Computed values

tetragonal ZnBeSe2 (I-42d) / r²SCAN / average electron effective mass: 0.22 m_e
SmAgSe2 (P3m1) / r2SCAN+rVV10 / average electron effective mass: 0.86 m_e